DFT results

We ran PBE on an ultrathin sheet of ZrS₂ (zirconium(IV) sulfide) (in-plane εxx = εyy = -1.5%) and found that its strain energy is 6.863 meV/atom and its mean in-plane 2D stress (positive = tensile) is -1.845 N/m.